PBEsol predicts that Cs$_2$HgRb$_2$Sb$_2$ in R-3m, #166 ((0001) plane strained biaxially by -2%) has a calculated smallest direct gap of 0.968 eV.